Simulation summary

formula & method & remark & result \\
\hline
vanadium on W's site beside a vacancy of S in free-standing monolayer 2H-WS$_{2}$ & HSE & - & charge state with the lowest formation energy at midgap E$_{F}$ -1 e; highest thermodynamically stable charge state 0.00 e; stable charge state, min. -1 e \\
interstitial Pd inside the layer in free-standing monolayer 2H-MoS2 & r2SCAN+rVV10 & a further charge may be stable & charge state with the lowest formation energy at midgap E$_{F}$ 0.00 e \\
O$_{2}$ substituting for Se in freestanding monolayer 2H-WSe$_{2}$ & HSE & - & charge state with the lowest formation energy at midgap E$_{F}$ 0.00 e; only stable charge state 0.00 e \\